amorphous phase of In-Ga-Zn-O with 2:1:1 cation stoichiometry, In atom (neighbours O at 1.99, 2.06, 2.10 and 2.24 Å; nearest metal Ga at 3.15 Å; 2.25 Å from the defect) at an O vacancy (charge +1; the missing O was bonded to 1 In, 1 Ga and 1 Zn; nearest metals Ga at 1.8 Å, In at 2.3 Å, Zn at 2.6 Å, Ga at 3.4 Å and Zn at 3.5 Å) by LAK on r2SCAN geometries (remark: a learned potential made the glass; it may ionize in a larger cell; this form is never the stable one in HSE06) => atomic s spin population ρs in the PAW sphere 0.014 electrons, p spin population ρp inside the atom's PAW sphere 0.013 electrons, d-orbital spin population in the atom's PAW sphere 0.007 electrons
vacuum-separated Hf0.5Zr0.5O2 (111) slab containing 5 cation planes and constructed from the non-centrosymmetric orthorhombic structure (space group Pca2_1), [001] polar axis, Hf and Zr on alternating atomic planes, H2O adsorbed on both surfaces at 3 per 45 Å² each by r2SCAN+rVV10 (remark: the same calculation in HSE06 missed its lab check; sensitive to the arrangement of H; the k-mesh can miss a band edge) => E_vac − E_VBM(bulk) at the positive polar surface 5.67 eV, E_vac − E_VBM(bulk) at the negative polar surface 7.47 eV
vanadium on Se's site in free-standing monolayer 2H-WSe2 by r2SCAN+rVV10+SOC (remark: such values missed their lab check) => ε(1+/0) − Ev -0.10 eV, Ec − ε(1+/0) 1.51 eV, vacuum-aligned ε(+1/0) -5.19 eV, ε(0/1−) − Ev 1.25 eV, Ec − ε(0/1−) 0.17 eV, vacuum-aligned ε(0/-1) -3.84 eV
MgNiGe (Pnma), (101) top surface, current along [010], single crystal with fully diffuse surfaces by r2SCAN + a Boltzmann size-effect model (remark: not checked against measurements; its bulk resistivity comes from a calculation that missed its lab check) => film resistivity ρ at t = 5 nm, T = 295 K 21.6 uOhm cm, film resistivity ρ at t = 10 nm, T = 295 K 17.2 uOhm cm, film resistivity ρ at t = 20 nm, T = 295 K 14.8 uOhm cm
amorphous In-Ga-Zn oxide (In:Ga:Zn = 1:2:1), In atom (bonded to 5 O; 3.00 Å from the defect) at an O vacancy (charge +2; the missing O was bonded to 2 In and 1 Ga; nearest metals In at 2.4 Å, Ga at 2.6 Å, Ga at 2.8 Å, In at 3.0 Å and Ga at 3.2 Å) by HSE06 on r2SCAN geometries (remark: such values missed their lab check, which had only other elements; a learned potential made the glass) => quadrupole coupling constant C_Q of ¹¹⁵In -316 MHz
formation of Ru(C2H5)(dmbd)I(CO)2 by gas-phase oxidative addition of CH3CH2I to Ru(dmbd)(CO)2, dmbd: 2,3-dimethylbutadiene by r2SCAN-D4//ωB97X-D3(BJ) (remark: the same calculation in ωB97M-V missed its lab check on activation energies; backside and radical paths weren't searched) => singlet TS enthalpy relative to isolated reactants (T = 298 K) 39.5 kJ/mol
cubic InP (#216), Zr replacing In at the coherent twin interface with (111) twin plane, rotation twin, charge state +1, relative to the same bulk site on the lower-energy side of the polar boundary by r2SCAN (VASP) (remark: not checked against measurements; uncertain by about 0.005 eV from the potential step across the fault) => site energy E_site in hexagonal (ABA) stacking at a distance of 1.3 Å from the central plane of the fault in the anion-face direction -0.043 eV, E_seg (cubic stacking, 2.1 Å from the fault midplane toward the cation face) -0.030 eV, relative defect energy ΔE at a cubic (k) site 4.7 Å from the fault mid-plane towards the anion-polar face 0.007 eV, E_seg (cubic stacking, 5.6 Å from the fault midplane toward the cation face) 0.002 eV
loss of one H atom from adsorbed CH3CH2CHC to the surface, forming CH3CHCHC* and H*, on Al-terminated CuAl2(001) (θ phase) by optB88-vdW//rev-vdW-DF2 (remark: not checked against measurements) => ΔEr (each adsorbed species calculated separately) 0.13 eV
α-cristobalite SiO2(101) with 4.9 single silanols per nm², full inhibitor layer of (dimethylamino)trimethylsilane (bound by SiMe3(NMe2) + H* → SiC3H9* + C2H7N), 1.63 nm² cell, 2.5 molecules per nm² by optB88-vdW//r2SCAN+rVV10 (remark: r2SCAN+rVV10 missed its lab check on layers' densities and losses) => mean reaction energy per molecule -1.08 eV, reaction energy of re-inserting the least stable molecule into the layer -1.08 eV
Ga vacancy with added 3 H near the interface of amorphous SiO2 on amorphous InGaZnO4 (model 2), 2.4 Å into the a-InGaZnO4 from interface 1 by HISS (remark: one site in one model; the defect moves or rebonds away from this site; includes a wider rearrangement of the stack; not checked against measurements) => binding energy of 3 H relative to free atoms (positive = bound), in charge state 0 before and after 13.51 eV, binding energy against dissociation into 3 free H atoms (positive = bound), at EF = EC of amorphous InGaZnO4 9.89 eV
decomposition SiCl2CH2CHCH2* → SiClCH2CHCH2* + Cl* over Si-terminated PtSi(011), indexed with b < a < c by RPBE//rev-vdW-DF2 (remark: not checked against measurements) => ΔEr (each adsorbed species calculated separately) -0.62 eV
the gas-phase reaction Hf(iBu)(NMe2)3 → HfH(NMe2)3 + Me2C=CH2 by PBE0-D3(BJ) => magnitude of the imaginary frequency at the transition state 196 cm⁻¹, transition-state C-H bond length (bond being broken) 1.933 Å, transition-state Hf-C bond length (bond being broken) 2.502 Å, interatomic distance between hafnium and hydrogen in the transition state, for the bond that forms 1.897 Å
bare C54-TiSi2(001), C atom (bonded to 3 H and Al, and to Ti of the surface; one of 3 alike) of intact adsorbed AlMe3, coverage 0.64 per nm² by PBEsol ΔSCF on r2SCAN+rVV10 geometries (remark: its lab check passed, but had no case like this; the thin slab distorts; the surface is metastable, as it has a lower form; a bond of the surface opens) => binding energy of the C 1s photoemission line (zero at the Fermi level, calibrated using one measured line) 284.16 eV
ZnO, nitrogen-on-oxygen substitution, lowest-energy configuration for each charge state by DD-r2SCAN (remark: not checked against measurements) => lowest principal elastic dipole moment at charge -1 and EF = Ev (positive sign: defect expands the lattice) 0.4 eV, middle eigenvalue of the elastic dipole tensor, charge state -1, EF at the valence band maximum (positive for lattice expansion) 0.4 eV, highest principal component of the elastic dipole tensor, P_max (charge state -1, Fermi level at the valence band maximum, positive for expansion of the host) 1.2 eV
gas-phase dissociation ZnMe2(NMe3) → ZnMe2 + NMe3 by r2SCAN-D4//ωB97X-D3(BJ) (remark: not checked against measurements) => BDE(0 K) 0.41 eV
NO on OH/H-terminated Si(100)-(2×1), one of each per dimer, with the OH groups all on one side of the dimer row, non-dissociative adsorption, θ = 0.85 nm⁻² by r2SCAN+rVV10 (remark: not checked against measurements; at best metastable, as a reacted form is lower in r2SCAN+rVV10) => adsorbate binding energy Eb (more negative = stronger binding) -0.24 eV
monoclinic (P21/c) HfO2 with Al on 6.25% of the cation sites, Ti on 3.12% of the cation sites and compensating vacancies on 1.56% of the O sites, stress-free, one quasi-random Hf29Al2TiO63 cell by PBEsol => average clamped static dielectric constant 18.7, smallest eigenvalue of the static εr tensor at zero strain change 15.4, intermediate principal value of the clamped static dielectric tensor 19.2, largest principal static εr at constant strain 21.6
the reaction NH* + O* → OH* + N* on Ru/Si-terminated CsCl-type RuSi(110) by rev-vdW-DF2 (remark: this method missed its lab check) => Ea relative to separately adsorbed reactants 1.25 eV
one Ne atom on free-standing pristine monolayer 1T-HfS2 by r2SCAN+rVV10 (remark: r2SCAN+rVV10 missed its lab check on the few such cases measured) => physisorption binding energy Eb (negative for a bound state) -0.051 eV
amorphous In-Zn-O with In:Zn = 1:2, Zn atom (neighbours O at 2.00, 2.01, 2.08, 2.21 and 2.35 Å; H at 1.81 Å; nearest metal Zn at 3.01 Å; 1.81 Å from the defect) at interstitial H (charge 0; as H on metal; nearest metals Zn at 1.8 Å, Zn at 1.8 Å, Zn at 1.9 Å, Zn at 2.8 Å and In at 3.2 Å) by HSE06 on r2SCAN geometries (remark: a learned potential made the glass; the isotropic part lacks core polarization; this form is never the stable one in HSE06) => Fermi contact term a_iso for ⁶⁷Zn -21.8 MHz, ⁶⁷Zn hyperfine coupling Axx (smallest-magnitude principal value) -9.9 MHz, principal ⁶⁷Zn HFCC (middle in magnitude) -23.3 MHz, ⁶⁷Zn hyperfine principal value (largest in magnitude) -32.1 MHz
gas-phase reaction Cu(dmae)2 → Cu(dmae) + dmae, dmae: 2-dimethylaminoethoxo by ωB97M(2)//PBE0-D3(BJ) (remark: not checked against measurements) => bond dissociation enthalpy, ΔH_298 345.0 kJ/mol
CdTe (F-43m), Ca on Cd's site at the coherent twin boundary on (111), a rotation twin, charge 0 by PBEsol on r2SCAN geometries (remark: not checked against measurements) => E_seg at the site nearest the fault plane, negative for binding -0.022 eV, ΔE_seg (most favorable site near the fault, negative = segregation favored) -0.024 eV
Ru, tantalum–vacancy pair moving on the ruthenium sublattice, path: the lowest for long-range travel by PBEsol (remark: a rival form or path lies close; this method missed its lab check) => energy barrier to migration with the cell volume changed hydrostatically by -1.5% 2.576 eV, energy barrier to migration with the cell volume changed hydrostatically by +1.5% 2.396 eV, Em at -2% biaxial (001) in-plane strain 2.603 eV, Em at +2% biaxial (001) in-plane strain 2.315 eV, lowest migration barrier over all orientations with uniaxial stress along [100] giving -1% strain 2.451 eV, lowest migration barrier over all orientations with uniaxial stress along [100] giving +1% strain 2.416 eV
*Al(N(CH3)2)3Cl → *Al(N(CH3)2)2Cl + *N(CH3)2 on RhAl(110) (Al/Rh termination) by harmonic transition-state theory on optB88-vdW//rev-vdW-DF2 (remark: the same calculation in rev-vdW-DF2 missed its lab check on barriers; the barrier may be too low, as DFT didn't follow the whole path) => log10(k1/s⁻¹), forward step, T = 200 °C 4.9, log10(k1/s⁻¹), forward step, T = 300 °C 6.3, log10(k1/s⁻¹), forward step, T = 400 °C 7.2, log10 of the backward rate constant in site⁻¹ s⁻¹ at 300 °C and unit coverages 1.4
an isolated pair of neutral O and Ni atoms, lowest electronic state found, classical scattering by the repulsive part of the potential, by centre-of-mass energy by scalar-relativistic MP2 (remark: not checked against measurements) => transport cross-section σtr at E = 100 eV 2.04 Å², transport cross-section σtr at E = 300 eV 1.18 Å², transport cross-section σtr at E = 1000 eV 0.595 Å², transport cross-section σtr at E = 3000 eV 0.264 Å²
the reaction SiH2I2* → SiH2I* + I* on Si-terminated hexagonal MoSi2(10-11) by r2SCAN+rVV10//rev-vdW-DF2 (remark: not checked against measurements; the surface itself rearranges) => ΔEr (each adsorbed species calculated separately) -1.54 eV
t-ZrO2 (100) slab in vacuum (P42/nmc, 8 cation layers), top and bottom surfaces each with 2 H2O added per 37 Å², Miller indices of the 3.6 × 3.6 × 5.2 Å cell by one-shot HSE06 on r2SCAN+rVV10 orbitals and geometries (remark: this method missed its lab check; sensitive to the arrangement of H; the k-mesh can miss a band edge) => ionization energy (IE) from the bulk VBM to the mean vacuum level of the two faces 6.34 eV
gas-phase reaction Si(OMe)3(OEt) → Si(OMe)2(OEt) + OMe by ωB97M-V//PBE0-D3(BJ) (remark: not checked against measurements) => bond dissociation enthalpy, ΔH_298 520.9 kJ/mol, Gibbs free energy of reaction at 298 K and 1 bar 466 kJ/mol, Gibbs free energy of reaction at 500 K and 1 bar 428 kJ/mol, Gibbs free energy of reaction at 700 K and 1 bar 389 kJ/mol
the reaction Rh(Cp)* → Rh* + (Cp)* on Rh(111) precovered with 7.9 CO per nm², 1.01 nm² cell by optB88-vdW//rev-vdW-DF2 (remark: the same calculation in rev-vdW-DF2 missed its lab check on clean surfaces' barriers; a lower path may have been missed; DFT didn't follow the whole path) => reaction barrier measured from the adsorbed reactant 1.88 eV, reverse barrier height, Eb,rev, from products at infinite separation on the surface 1.13 eV
monoclinic InGaZnO4 (#10), lithium–hafnium defect pair (Li(Zn)–Hf(In)), Ga and Zn ordered in rows, charge 0, on the In site with 6 O at 2.17 to 2.23 Å, atom: Hf with 7 O at 2.03 to 2.35 Å, part of the defect by r2SCAN ΔSCF (remark: such values missed their lab check, which had only other elements; the frozen core may make Hf's shifts 10 to 20% too large) => Hf 4f core-level binding energy shift relative to substitutional Hf on the Ga site in charge state +1 -0.07 eV, initial-state component of the Hf 4f XPS chemical shift, referenced to hafnium substituting for gallium in the +1 charge state -0.01 eV, final-state component of the Hf 4f CLS (vs. Hf_Ga with q = +1) -0.06 eV
cubic La3TlC (#221), r2SCAN-relaxed structure by r2SCAN+SOC => areal ballistic conductance for transport normal to the (001) plane 0.204 ×10¹⁵ S/m², areal ballistic conductance for transport normal to the (110) plane 0.206 ×10¹⁵ S/m², areal ballistic conductance for transport normal to the (111) plane 0.209 ×10¹⁵ S/m²
bare Mo(110), C atom (bonded to 3 H and N; 5.1 Å above the adsorbate-free surface's top heavy atom; one of 4 alike) of intact adsorbed Sn(NMe2)4, coverage 0.89 per nm² by PBEsol ΔSCF on r2SCAN+rVV10 geometries (remark: its lab check passed, but had no case like this; at best metastable, as a reacted form is lower; the hole is probably overscreened in this small cell; a charge-transfer final state, so the main line may lie higher) => binding energy of the C 1s photoemission line (zero at the Fermi level, calibrated using one measured line) 285.58 eV